CCSD(T)//PBE0-D3(BJ) predicts that the gas-phase reaction InCl3(PH3) → InCl3 + PH3 has a bond dissociation enthalpy at 298 K of 65.7 kJ/mol.
PBE0-D3(BJ) gives the gas-phase reaction YCl2(NHtBu) → YCl2 + NHtBu (remark: not checked against measurements) a bond dissociation enthalpy at 298 K of 386.7 kJ/mol and a reaction entropy at 298 K and 1 bar of 180 J/(mol K).